Calculated properties

## m-HfO2, W on the Hf site paired with Si on the Hf site, charge -1, spin 1/2, about C1 symmetry, nucleus: O with 1 W at 2.06 Å and 2 Hf at 2.09 to 2.14 Å, 2.06 Å from the atom with the most spin
DD-PBE0 on HSE06 geometries results
remark: may be spin-contaminated
¹⁷O isotropic hyperfine coupling constant: 51.0 MHz
axial component of the ¹⁷O hyperfine tensor, (A∥ − A_iso)/2: 6.52 MHz
¹⁷O quadrupolar coupling constant CQ: -2.17 MHz
atomic spin population (Voronoi partitioning): 0.018 electrons

## monoclinic ZrO2, vacancy on the O sublattice paired with Al on the Zr site, charge +2, spin 1/2, on the O site with 3 Zr at a mean 2.09 Å, about C1 symmetry, nucleus: O with 1 Al at 1.85 Å and 2 Zr at 2.09 to 2.20 Å, 2.38 Å from the atom with the most spin
hybrid DFT (HSE06) results
¹⁷O isotropic hyperfine coupling constant: -34.3 MHz
axial component of the ¹⁷O hyperfine tensor, (A∥ − A_iso)/2: -19.5 MHz
¹⁷O quadrupolar coupling constant CQ: -2.48 MHz
quadrupole asymmetry parameter: 0.82
atomic spin population (Voronoi partitioning): 0.115 electrons
integrated s spin density inside the atomic PAW sphere: 0.005 electrons

## HfZrO4 [Pc], C on O's site next to N on O's site, polar orthorhombic phase, Hf and Zr in alternate (001) planes, charge 0, spin 1/2, on the O site with 2 Hf and 2 Zr at a mean 2.19 Å and the O site with 2 Hf and 2 Zr at a mean 2.19 Å, about C1 symmetry, nucleus: O with 2 Zr at 2.03 to 2.18 Å and 1 Hf at 2.10 Å, 2.73 Å from the atom with the most spin
hybrid DFT (HSE06) results
¹⁷O isotropic hyperfine coupling constant: -8.76 MHz
axial component of the ¹⁷O hyperfine tensor, (A∥ − A_iso)/2: -4.06 MHz
¹⁷O quadrupolar coupling constant CQ: 1.53 MHz
quadrupole asymmetry parameter: 0.36
atomic spin population (Voronoi partitioning): 0.030 electrons
integrated s spin density inside the atomic PAW sphere: 0.001 electrons

## HfSiO4 [I4_1/amd, #141], Si-on-Hf antisite defect paired with Al on the Si site, charge 0, spin 1/2, about C1 symmetry, nucleus: O with 2 Si at 1.64 to 1.93 Å and 1 Hf at 2.19 Å, 2.48 Å from the atom with the most spin
PBEsol on HSE06 geometries results
remark: a lower, rearranged state exists
¹⁷O isotropic hyperfine coupling constant: -9.13 MHz
axial component of the ¹⁷O hyperfine tensor, (A∥ − A_iso)/2: -2.86 MHz
¹⁷O quadrupolar coupling constant CQ: 4.10 MHz
atomic spin population (Voronoi partitioning): 0.017 electrons

## rutile GeO2 [P42/mnm], F on O's site next to N on O's site, charge +1, spin 1/2, about C2v symmetry, nucleus: O with 3 Ge at 1.89 to 1.90 Å, 2.65 Å from the atom with the most spin, mean of 4 alike
hybrid DFT (HSE06) results
¹⁷O isotropic hyperfine coupling constant: -6.59 MHz
axial component of the ¹⁷O hyperfine tensor, (A∥ − A_iso)/2: -3.94 MHz
¹⁷O quadrupolar coupling constant CQ: 7.91 MHz
quadrupole asymmetry parameter: 0.20
atomic spin population (Voronoi partitioning): 0.020 electrons
integrated s spin density inside the atomic PAW sphere: 0.001 electrons

## alpha-Al2O3 [R-3c], Ru on Al's site, charge +1, spin 1, about C1 symmetry, nucleus: O with 3 Al at 1.88 to 2.05 Å and 1 Ru at 1.99 Å, 1.99 Å from the atom with the most spin
PBEsol on HSE06 geometries results
¹⁷O isotropic hyperfine coupling constant: -1.15 MHz
axial component of the ¹⁷O hyperfine tensor, (A∥ − A_iso)/2: -3.88 MHz
¹⁷O quadrupolar coupling constant CQ: 3.32 MHz
atomic spin population (Voronoi partitioning): 0.041 electrons

## wurtzite ZnO [P6_3mc, #186], S on the O site paired with Li on the Zn site, charge 0, spin 1/2, about Cs symmetry, nucleus: O with 4 Zn at 1.95 to 1.99 Å, 3.29 Å from the atom with the most spin, mean of 2 alike
r²SCAN on HSE06 geometries results
remark: this charge is never the stable one; in a test radical the isotropic part was over 25% off the all-electron value
¹⁷O isotropic hyperfine coupling constant: -2.62 MHz
axial component of the ¹⁷O hyperfine tensor, (A∥ − A_iso)/2: -3.93 MHz

## beta-Ga2O3 [C2/m], Bi on Ga's site, charge +1, spin 1/2, on the Ga site with 6 O at a mean 2.00 Å, about Cs symmetry, nucleus: O with 3 Ga at 1.89 to 2.12 Å and 1 Bi at 2.25 Å, 2.25 Å from the atom with the most spin, mean of 2 alike
r²SCAN on HSE06 geometries results
remark: in a test radical the isotropic part was over 25% off the all-electron value
¹⁷O isotropic hyperfine coupling constant: -49.6 MHz
axial component of the ¹⁷O hyperfine tensor, (A∥ − A_iso)/2: -15.2 MHz

## hexagonal La2O3, vacancy on the La sublattice paired with Hf on the La site, charge -1, spin 1/2, about C1 symmetry, nucleus: O with 1 O at 2.20 Å and 5 La at 2.50 to 2.86 Å, with the most spin
hybrid DFT (HSE06) results
remark: this charge is never the stable one; not fully relaxed
¹⁷O isotropic hyperfine coupling constant: -88.5 MHz
axial component of the ¹⁷O hyperfine tensor, (A∥ − A_iso)/2: -82.0 MHz
¹⁷O quadrupolar coupling constant CQ: -8.10 MHz
quadrupole asymmetry parameter: 0.11
atomic spin population (Voronoi partitioning): 0.525 electrons
integrated s spin density inside the atomic PAW sphere: 0.014 electrons

## rutile SnO2 [P4_2/mnm, #136], Co on the Sn site, charge +1, spin 1, about C2v symmetry, nucleus: O with 1 Co at 1.99 Å and 2 Sn at 2.28 Å, 1.99 Å from the atom with the most spin
PBEsol on HSE06 geometries results
remark: the ground state is unsure; another electronic state than HSE06's; not a gapped ground state in this method
¹⁷O isotropic hyperfine coupling constant: -6.27 MHz
axial component of the ¹⁷O hyperfine tensor, (A∥ − A_iso)/2: -23.2 MHz
¹⁷O quadrupolar coupling constant CQ: 2.42 MHz
atomic spin population (Voronoi partitioning): 0.302 electrons

## rocksalt MgO, Hg on the Mg site, charge -1, spin 1/2, about Oh symmetry, nucleus: O with 6 Mg at 2.10 to 2.11 Å, 3.64 Å from the atom with the most spin, mean of 8 alike
DD-PBE0 on HSE06 geometries results
¹⁷O isotropic hyperfine coupling constant: -5.78 MHz
axial component of the ¹⁷O hyperfine tensor, (A∥ − A_iso)/2: -0.31 MHz
¹⁷O quadrupolar coupling constant CQ: -0.02 MHz
atomic spin population (Voronoi partitioning): 0.002 electrons

## rutile (TiO2), Os on the Ti site, charge -1, spin 1/2, about C2h symmetry, nucleus: O with 2 Ti at 1.87 to 1.93 Å and 1 Os at 2.06 Å, 2.06 Å from the atom with the most spin, mean of 2 alike
PBEsol on HSE06 geometries results
¹⁷O isotropic hyperfine coupling constant: -0.49 MHz
axial component of the ¹⁷O hyperfine tensor, (A∥ − A_iso)/2: 0.47 MHz
¹⁷O quadrupolar coupling constant CQ: -3.78 MHz
atomic spin population (Voronoi partitioning): 0.003 electrons